Calculated properties

| compound | system | functional | remark | ¹⁷O NMR quadrupolar coupling parameter C_Q [MHz] |
|---|---|---|---|---|
| low-density a-InGaZnO₄ (ρ = 5.53 g/cm³) | O atom (bonded to 1 In and 3 Zn at 1.92 to 2.29 Å), melt-quench model no. 3, without defects | HSE06 on r2SCAN geometries | such values missed their lab check; a learned potential made the glass | -1.88 |